Calculated properties

We ran r2SCAN+SOC on a Hf substitutional on Ti (Hf_Ti) in TiNi4Cu (F-43m) (substituted fraction x = 1/4) and found that its DOS within ~0.4 eV of EF is 0.688 states/eV per atom.

We ran DFT-HSE06 on BaCaIrGa (R3m) and found that its DOS within ~0.2 eV of EF is 0.649 states/eV per atom and its average vF is 3.401 10⁵ m/s.

When SrBiVO5 (P-1) is calculated with DFT-PBEsol, the hole effective mass (harmonic mean over directions) is 2.390 mₑ.

We ran DFT-HSE06 on Mg2MnI3Br3 (P1) and found that its maximum atom-resolved spin moment is 4.549 μ_B.